Computed values

BCN [P3m1] by HSE06 => calculated band gap 5.32 eV
IrRh6Mg [Fm-3m] by r²SCAN => mean ε2 of the transitions between bands from 800 to 2500 nm 77.0, mean absorption of a small sphere in water from 700 to 1350 nm 1.6 μm² per μm³, mean absorption of a small sphere in water from 400 to 700 nm 8.9 μm² per μm³
LiLuMgN2 [P2/m] by DD-r2SCANH with spin-orbit coupling => calculated band gap 3.33 eV
rock salt CaSe [Fm-3m] by HSE06 => energy of formation -2.21 eV per atom [observed: formation enthalpy = -368.4 kJ/mol]
BaGe2Cl6 [P-3] by r2SCAN+rVV10 => volume 28.7 Å³ per atom
CuKSe [P63/mmc] by HSE06 => calculated band gap 1.30 eV
TlKSe [P21/m] by r²SCAN => energy of formation -0.90 eV per atom
KAsF6 [P3m1] by r2SCAN+rVV10 => energy of formation -2.66 eV per atom
LaRu2Ga2H [P4/mmm] by PBEsol with the coupling to phonons => Sommerfeld coefficient γ 20.15 mJ/(mol K²)
KSrCO3F [P-6m2] by r²SCAN => electronic permittivity by r2SCAN 2.25
tetragonal PbTiO3 [P4mm], temperature: 300, carriers: holes, doping: 19 by r²SCAN => holes' deformation potential 2.6 eV, electronic permittivity, as AMSET was given it 6.4
NaCuZrS3 [Cmcm] by r²SCAN => mean electron mass 0.82 electron masses